DFT results

formula & space group & case & method & mean density of states in a window of roughly ±0.2 eV centred on E_F [states/eV per atom] \\
\hline
fcc copper(110) slab & - & 14.2 Å thick film & PBE+D3 & 0.297 \\
ordered W0.5Mo0.5(100) slab & Cmmm & 6.3 Å thick film & rVV10 & 1.287 \\
hexagonal close-packed rhodium(11-20) slab & - & 5.5 Å thick film & rev-vdW-DF2 & 2.060 \\
BGaNSb(11-20) slab & R3m & 5.2 Å thick film & DFT (LDA) & 0.234 \\
tantalum disilicide(001) slab & I4/mmm & 12.2 Å thick film & DFT-PBE & 0.327 \\
δ′-NbN & P63/mmc & (10-10) surface, 12.9 Å film & optB86b-vdW & 0.465 \\
CoGeNiSi(001) slab & P21/m & 11.7 Å thick film & DFT-r2SCAN & 0.451 \\
half-Heusler BiLuPt(110) slab & - & 11.5 Å thick film & DFT-PBE & 0.184 \\
Ru3Rh & Cmcm & - & DFT (LDA) & 1.047 \\
lanthanum aluminum germanide(110) slab & I41md & 7.7 Å thick film & DFT-PBE & 0.519 \\
TiMoAlC & P-3m1 & (11-20) surface, 4.5 Å film & DFT-r2SCAN & 0.630 \\
eta2-AlCu & C2/m & - & DFT-r2SCAN & 0.193 \\